Computed values

When a neutral O interstitial in Y8CoIn3 (P63mc) (24-atom cell, from the pure elements) is calculated with r2SCAN, the formation energy is -4.38 eV.
When a neutral gold-site vacancy (V_Au) in AuCuRb₂Cl₆ (I4/mmm) (40-atom cell) is calculated with r2SCAN+D4, the net spin magnetization integrated over the cell is 1 Bohr magnetons and the max. atomic spin moment m_s is 0.430 Bohr magnetons.
When a sheet of MnBr2 (P63mc) (2 layers) is calculated with r2SCAN+rVV10, the IP is 6.49 eV.
We ran r2SCAN+D3(BJ) on WMo₃Se₆S₂ (Cm) and found that its ρ is 7.036 g/cm^3, its mean NN distance is 2.464 Å, its unit-cell edge length a is 26.40 Å, its b is 3.266 Å, its length of lattice vector c is 5.655 Å and its cell angle beta (conventional cell) is 102.2 degrees.
We ran PBEsol on a neutral gallium interstitial (Gaᵢ) in Ga₄Zn₃PtLa₂ (P4̄m2) (30-atom cell, from the pure elements) and found that its formation energy is 1.46 eV.
When Sc6As3SeS2 (C2/m) is calculated with PBEsol, the N(E) within ~0.4 eV of E_F is 0.380 states/eV per atom.
When the (010) surface of Fe3CoNi6 (P21/m) (6.0 Å film) is calculated with WC, the N(E) within ~0.2 eV of E_F is 1.026 states/eV per atom, the spin polarization around the Fermi energy is -70.94 % and the max. atomic spin moment m_s is 2.999 Bohr magnetons.
We ran r2SCAN on a neutral tellurium-site vacancy (V_Te) (3-fold site) in Nb₂Te₃ (P2₁/m) (30-atom cell) and found that its N(E) within ~0.4 eV of E_F is 0.523 states/eV per atom.
When a freestanding sheet of PdLi₂Br₆ (P3̄1m) (1 layer) is calculated with HSE06+D3, the IP is 7.85 eV.
When Cu₂NiCo₂ (I4mm) is calculated with PBEsol, the calculated E_g is 0.00 eV.
We ran PBEsol on AlGa₅P₄As₂ (Cm) (remark: doubtful) and found that its effective mass of electrons is 0.13 m_e.
In the lab, bulk ZrO2 (phase not stated) shows a band gap of 5.8 eV. We ran r2SCAN on the (010) surface of orthorhombic-I ZrO2 (Pbca) (10.0 Å film) and found that its calculated E_g is 4.06 eV.
We ran PET-OMat-S+D3(BJ) (machine-learned potential) on Bi4SeS3Cl4 (Pm) and found that its formation enthalpy is -0.84 eV per atom.
When a neutral Au-on-Ag antisite (site 3 of 7) in Au3Ag7In2 (P3m1) (48-atom cell, from the pure elements) is calculated with SG4 (remark: doubtful: it includes the strain energy of another functional's geometry), the formation energy is -0.13 eV.
When CdZnSSe (Pmn21) is calculated with HSE06, the unit-cell edge length a is 4.094 Å, the b is 7.087 Å, the length of lattice vector c is 6.690 Å, the ρ is 4.941 g/cm^3, the mean NN distance is 2.426 Å and the shortest interatomic distance d_min is 2.340 Å.
When WTa₃B₄ (Cm) is calculated with r2SCAN, the mean interatomic distance between tungsten and its 7 nearest neighbouring atoms is 2.402 Å and the mean interatomic distance between tantalum and its 7 nearest neighbouring atoms is 2.410 Å.
When a neutral niobium-site vacancy (V_Nb) in MoNbN (P3m1) (27-atom cell, from the pure elements) is calculated with r2SCAN, the formation energy is 1.22 eV.
We ran r2SCAN on chlorine replacing selenium (Cl_Se) in AlInSe₂ (I4/mcm) (1 in 16) and found that its unit-cell edge length a is 8.365 Å, its length of lattice vector c is 6.052 Å, its ⟨d⟩ from the doped site to its 2 NNs is 2.316 Å and its per-atom volume change ΔV/V_0 is 2.825 %.
We ran PET-OMat-S (machine-learned potential) on a neutral silicon-site vacancy (v_Si) in MoV₂Si (P4₂/mmc) (32-atom cell, from the pure elements) and found that its formation energy is 4.74 eV.
When PdNaKS₂(010) (Cmc2₁) (22.0 Å film) is calculated with r2SCAN-L, the CBM depth below vacuum is 3.23 eV.
When a neutral hydrogen interstitial defect (Hᵢ) in RhCa₂N₂ (I4/mmm) (25-atom cell, from the pure elements) is calculated with r2SCAN+SOC, the formation energy is -0.31 eV.
We ran HISS+SOC on BaMgSi (Pnma) and found that its calculated E_g is 0.46 eV.
We ran HISS+SOC on the (10-11) surface of Li4CaSb2 (R-3m) (7.9 Å film) and found that its calculated E_g (direct) is 1.313 eV.
We ran MACE-MPA-0 (machine-learned potential) on neutral gallium on the aluminum site (Ga_Al) in Al₂GaIn₂N₅ (I4̄m2) (50-atom cell, from the pure elements) and found that its formation energy is 1.81 eV.